Computed values

| crystal | symmetry | case | functional | remark | ΔE_sub [eV] |
|---|---|---|---|---|---|
| CaFeNiSi₂ | I-4m2 | Mo(Fe) defect, on 1 of 5 sublattice sites | mBEEF | doubtful: it includes the strain energy of another functional's geometry | 0.50 |
| Y4Se3O2 | C2/m | S substituting for Se (6-fold site), 1 in 9 | r2SCAN meta-GGA | - | -0.66 |
| Co₂GeMn | Fm-3m | In(Co) defect, on 1 of 16 sublattice sites | DFT (PBEsol) | - | 3.20 |
| Hf4ZrS5Se5 | Cm | As substituting for Se (site 5 of 5), 1 in 10 | rVV10 | - | 2.04 |
| AlB₂ | P6/mmm | P(B) defect, on 1 of 48 sublattice sites | DFT (PBEsol) | doubtful | 2.59 |
| MgO₆V₂ | C2/m | As(O) defect (2-fold site), on 1 of 36 sublattice sites | N12 | doubtful: it includes the strain energy of another functional's geometry | 5.70 |
| Hf5Te4 | I4/m | P substituting for Te, 1 in 12 | MACE-MPA-0 (machine-learned potential) | - | -0.59 |
| GaI₂ | C2/m | Ge(Ga) defect, on 1 of 8 sublattice sites | r²SCAN+D3(BJ) | doubtful: it includes the strain energy of another functional's geometry | 1.51 |
| Al₅As₃Ga₂P₄ | R3m | Si(P) defect (site 3 of 4), on 1 of 16 sublattice sites | r²SCAN+rVV10 | - | 2.73 |
| Ti4MoBi | C2/m | Sb substituting for Bi, 1 in 6 | r2SCAN meta-GGA | - | -0.96 |
| ordered Ge₀.₃₁₂₅Si₀.₆₈₇₅ | Cm | P(Si) defect (site 11 of 11), on 1 of 22 sublattice sites | SevenNet-0 (machine-learned potential) | - | -0.07 |
| BCaCuNi₃ | P6/mmm | Ag(Cu) defect, on 1 of 6 sublattice sites | r²SCAN+rVV10 | - | 0.26 |